First-principles data

| compound | space group | functional | result | measured |
|---|---|---|---|---|
| orthorhombic PdAgSbTe3 | #62 | r2SCAN+rVV10 | theoretical band gap 0.00 eV | - |
| orthorhombic Ni5CaSi2 | #71 | DFT-r2SCAN | reflectance (450 nm) 53 %; reflectance (550 nm) 60 %; reflectance (633 nm) 63 %; reflectance (650 nm) 63 % | - |
| orthorhombic Y3SiS2 | #71 | DFT-r2SCAN | elastic constant (C11) 154 GPa; elastic constant (C12) 26.3 GPa; elastic constant (C13) 68.1 GPa; elastic constant (C22) 212 GPa; elastic constant (C23) 25.9 GPa; elastic constant (C33) 152 GPa | - |
| monoclinic AuAg2PtBa8 | #10 | DFT-r2SCAN | mean Bader charge (Ba) 0.90 e; mean Bader charge (Pt) -2.05 e; mean Bader charge (Ag) -1.66 e; mean Bader charge (Au) -1.83 e | - |
| trigonal MgPbCsCl6 | #149 | r2SCAN+rVV10 | volume 33.7 Å³ per atom | - |
| monoclinic SnGa6In5 | #12 | DFT-r2SCAN | states at the Fermi level per eV per atom of its element (In 5s) 0.12; states at the Fermi level per eV per atom of its element (In 5p) 0.23; states at the Fermi level per eV per atom of its element (Ga 4s) 0.11; states at the Fermi level per eV per atom of its element (Ga 4p) 0.29; states at the Fermi level per eV per atom of its element (Sn 5s) 0.087; states at the Fermi level per eV per atom of its element (Sn 5p) 0.34 | - |
| orthorhombic Sn3MgCs2Se8 | #19 | r2SCAN+rVV10 | energy above hull 0.0 meV/atom; cohesive energy 3.42 eV/atom; density 4.56 g/cm³; formation energy with spin-orbit coupling -0.887 eV/atom | density = 4.553 g/cm³ (orthorhombic, calculated from X-ray cell) |
| cubic AuPtHf6 | #200 | DFT-r2SCAN | plasma frequency 3.69 eV; rms Fermi velocity 3.32 ×10⁵ m/s; resistivity times mean free path 13.7 ×10⁻¹⁶ Ω m² | - |
| tetragonal Sn4Pt3IrSr2 | #115 | DFT-r2SCAN | states at Fermi level with spin-orbit coupling 0.51 per eV per atom | - |
| monoclinic Sc6AsTe3Se2 | #12 | DFT-r2SCAN | mean Bader basin volume (Sc) 12.0 Å³; mean Bader basin volume (As) 31.0 Å³; mean Bader basin volume (Te) 37.2 Å³; mean Bader basin volume (Se) 30.1 Å³ | - |
| trigonal ScFe2Ba3O9 | #164 | r2SCAN+U | elastic constant (C11) 252 GPa; elastic constant (C12) 80.2 GPa; elastic constant (C13) 70.5 GPa; elastic constant (C33) 273 GPa; elastic constant (C44) 78.2 GPa; elastic constant (C14) 17.6 GPa | - |
| hexagonal SnGaBa | #194 | DFT-r2SCAN | formation energy -0.67 eV per atom | - |
| tetragonal Ir3Ni | #123 | DFT-r2SCAN | states at the Fermi level 0.95 per eV per atom | - |
| monoclinic BiAgRbBr6 | #5 | r2SCAN+rVV10 | nearest neighbours (Ag–Br) 2.60 Å; nearest neighbours (Bi–Br) 2.77 Å; nearest neighbours (Rb–Br) 3.36 Å | - |
| tetragonal Bi8Pt3Ca4 | #115 | r2SCAN+rVV10 | states at the Fermi level per eV per atom of its element (Ca 3d) 0.33; states at the Fermi level per eV per atom of its element (Pt 5d) 0.35; states at the Fermi level per eV per atom of its element (Bi 6s) 0.022; states at the Fermi level per eV per atom of its element (Bi 6p) 0.57 | - |
| orthorhombic PrAsS | #62 | DFT-r2SCAN | states at the Fermi level per eV per atom of its element (Pr 5d) 0.003; states at the Fermi level per eV per atom of its element (As 4s) 0.002; states at the Fermi level per eV per atom of its element (As 4p) 0.005; states at the Fermi level per eV per atom of its element (S 3p) 0.001 | - |
| Na6OsO6 | R-3 | DFT-r2SCAN | cohesive energy with spin-orbit coupling 3.97 eV/atom | - |
| Na2ScF5 | Cmcm | r2SCAN + spin-orbit coupling | valence spin splitting 0.00 meV; valence spin splitting coefficient α 0.00 eV Å; conduction spin splitting 0.00 meV; conduction spin splitting coefficient α 0.00 eV Å | - |
| tetragonal Al4Pt3RhCa2 | #115 | DFT-r2SCAN | mean Bader charge (Ca) 1.45 e; mean Bader charge (Rh) -1.64 e; mean Bader charge (Pt) -2.90 e; mean Bader charge (Al) 1.86 e | - |
| L11 CuNi | - | DFT-r2SCAN | electrons per atom (filled shells, Ni 3d) 8.9; band centre from the Fermi level (filled shells, Ni 3d) -1.68 eV; electrons per atom (filled shells, Cu 3d) 9.8; band centre from the Fermi level (filled shells, Cu 3d) -2.92 eV | - |
| rhombohedral TlNaB2Br8 | #148 | r2SCAN+rVV10 shifted to the HSE06 gap | refractive index at 589 nm (across c) 1.96; refractive index at 589 nm (along c) 1.95 | - |
| ErAu2 | I4/mmm | DFT-r2SCAN | interband ε2 (0.5 eV) 7.1; interband ε2 (0.75 eV) 9.0; interband ε2 (1 eV) 9.0; interband ε2 (1.25 eV) 12; interband ε2 (1.5 eV) 17; interband ε2 (2 eV) 25 | - |
| YNiIO6 | P312 | DFT-r2SCAN | magnetic moment 0.00 μB per atom | - |
| tetragonal SnGa2Y2 | #127 | DFT-r2SCAN | electrons per atom (filled shells, Sn 5s) 1.2; band centre from the Fermi level (filled shells, Sn 5s) -7.92 eV; electrons per atom (filled shells, Sn 5p) 2.7; band centre from the Fermi level (filled shells, Sn 5p) -3.19 eV | - |